hydroxylated monoclinic HfO$_2$ ($\bar{1}$11) facet with 2.3 terminal OH and 2.3 μ-OH groups per nm², surface O atom (bonded to H and Hf, and to Hf of the adsorbate; donating an H bond to O; 0.3 Å above the adsorbate-free surface's top heavy atom) beside intact adsorbed Hf(OMe)4, coverage 0.76 × 10¹⁴ cm⁻² by PBEsol ΔSCF on r2SCAN+rVV10 geometries (remark: its lab check passed, but had no case like this; a bond of the surface opens) → O 1s XPS peak position on a binding-energy scale zeroed at the adsorbate-free surface's vacuum level and calibrated with one measured line 536.56 eV, O 1s chemical shift referenced to the substrate's own O 1s line 1.22 eV
hydroxylated α-cristobalite SiO$_2$(101) (single silanols, 4.9 OH/nm²), surface O atom (bonded to Si, and to Hf of the adsorbate; 0.1 Å above the adsorbate-free surface's top heavy atom) beside reacted Hf(NEtMe)4 (turned into C12H34HfN4 (with H2 from the slab, on O)), coverage 0.61 × 10¹⁴ cm⁻² by r2SCAN ΔSCF on r2SCAN+rVV10 geometries (remark: its lab check passed, but had no case like this; other products may be lower) → O 1s XPS peak position on a binding-energy scale zeroed at the adsorbate-free surface's vacuum level and calibrated with one measured line 536.96 eV, O 1s chemical shift referenced to the substrate's own O 1s line -1.01 eV, initial-state term of ΔE$_B$(O 1s) relative to the substrate line -0.23 eV, O 1s final-state shift vs. the substrate line -0.78 eV
amorphous Al2O3 with 7.2 F per nm², O atom (bonded to H and C; donating an H bond to F) of intact adsorbed HCOOH, coverage 0.90 per nm² by r2SCAN ΔSCF on r2SCAN+rVV10 geometries (remark: its lab check passed, but had no case like this; one small patch, and a learned potential made the glass; the surface is metastable, as it has a lower form; less sure, as electrons probably drifted into a level that the hole pulls down) → O 1s XPS peak position on a binding-energy scale zeroed at the adsorbate-free surface's vacuum level and calibrated with one measured line 541.40 eV, O 1s chemical shift referenced to the substrate's own O 1s line 3.68 eV, O 1s final-state shift vs. the substrate line 1.17 eV
bare Al(111) surface, O atom (bonded to 3 Al of the surface; one of 2 alike) of reacted O2 (split into 2 × O (on Al)), coverage 0.91 × 10¹⁴ cm⁻² by r2SCAN ΔSCF on r2SCAN+rVV10 geometries (remark: its lab check passed, but had no case like this; other products may be lower) → O 1s core-electron binding energy (CEBE) from E$_F$ on a scale anchored to one measured line 531.00 eV
TiN(111) slab capped by a complete O plane in place of the next N plane, with one O–H bond per three capping O atoms, surface O atom (bonded to 3 Ti, and to Hf of the adsorbate; 0.2 Å above the adsorbate-free surface's top heavy atom) beside intact adsorbed HfBr4, coverage 1.08 × 10¹⁴ cm⁻² by PBEsol ΔSCF on r2SCAN+rVV10 geometries (remark: its lab check passed, but had no case like this; an idealized termination) → O 1s core-electron binding energy (CEBE) from E$_F$ on a scale anchored to one measured line 531.44 eV
Al2SiO5 on GaN(0001), mean line of the regular O atoms inside the amorphous Al2SiO5 in a stack by PBEsol ΔSCF on HSE06 geometries (remark: one small model of the interface) → O 1s core-level energy below the GaN valence band maximum, with one-point calibration to experiment 530.48 eV
Si(100)-2×1 surface saturated with H–Si–Si–OH dimers, all oriented the same way within a row, surface O atom (bonded to H and Si, and to Zr of the adsorbate; level with the adsorbate-free surface's top heavy atom; one of 2 alike) beside intact adsorbed ZrCl4, coverage 0.85 × 10¹⁴ cm⁻² by PBEsol ΔSCF on r2SCAN+rVV10 geometries (remark: its lab check passed, but had no case like this) → O 1s XPS peak position on a binding-energy scale zeroed at the adsorbate-free surface's vacuum level and calibrated with one measured line 537.05 eV
TiN(001)/m-HfO$_2$(010)/TiN(001) (+3.7 O/nm²), O atom (bonded to 4 Hf at 2.12 to 2.33 Å; 2.5 Å from the defect's centre; 4.3 Å into the monoclinic HfO2(010) from the electrode's outer plane) at an O vacancy (2.0 Å into the monoclinic HfO2(010) from the electrode's outer plane) in a stack by LAK ΔSCF on r2SCAN geometries (remark: atoms' shifts narrowly missed their lab check; one small model of the interface; a lower structure may be missing; the oxide's binding energies are probably too high) → BE(O 1s) from the Fermi level after calibration against a single measured line 531.01 eV